Compound & Case & Method & Remark & Molecular adsorption energy (negative if bound) [eV] \\
\hline
amorphous HfO$_2$ surface bearing 6.7 OH groups per nm² & dimethylbis(methylcyclopentadienyl)hafnium adsorbed, 1.19 nm² of surface per supercell & ωB97M-V//r2SCAN+rVV10 & not checked against measurements; crowded by its periodic images; one patch of a glass that a learned potential made & -1.56 \\
W(110) (clean surface) & MoF6 adsorbed on a full inhibitor layer of butanethiol (bound by BuSH → C4H9* + S* + ½ H2; 2.7 per nm²), less one molecule per cell,, 1.48 nm² of surface per supercell & rev-vdW-DF2//r2SCAN+rVV10 & not checked against measurements & -2.70 \\
Ru(0001) (clean surface) & tricarbonyl(trimethylenemethane)ruthenium adsorbed on a full inhibitor layer of benzaldehyde (bound by benzaldehyde → C7H5O* + ½ H2; 2.5 per nm²), 1.57 nm² of surface per supercell & r2SCAN+rVV10 & not checked against measurements & -0.76 \\
amorphous SiO$_2$ surface bearing 4.1 OH groups per nm² & (cyclopentadienyl)tris(dimethylamido)hafnium adsorbed on a full inhibitor layer of HCOOH (bound by HCOOH + OH* → CHO2* + H2O; 4.1 per nm²), less one molecule per cell,, 1.45 nm² of surface per supercell & HSE06-D3(BJ)//r2SCAN+rVV10 & not checked against measurements; one patch of a glass that a learned potential made; the slab has a lower form & -1.04 \\
amorphous Al$_2$O$_3$ surface bearing 7.2 OH groups per nm² & MoO2Cl2 adsorbed on a full inhibitor layer of methanesulfonic acid (bound by MeSO3H + OH* → CH3SO3* + H2O; 3.6 per nm²), less one molecule per cell,, 1.11 nm² of surface per supercell & r2SCAN+rVV10 & not checked against measurements; includes a rearrangement of the surface; one patch of a glass that a learned potential made; the slab has a lower form & -1.29 \\
β-Si$_3$N$_4$(0001) with mixed OH/NH termination (6.0 and 6.0 groups per nm², respectively) & MoCl5 adsorbed on a full inhibitor layer of (dimethylamino)trimethylsilane (bound by SiMe3(NMe2) + H* → SiC3H9* + C2H7N; 2.0 per nm²), less one molecule per cell,, 1.50 nm² of surface per supercell & r2SCAN+rVV10 & not checked against measurements; the slab has a lower form & -1.37 \\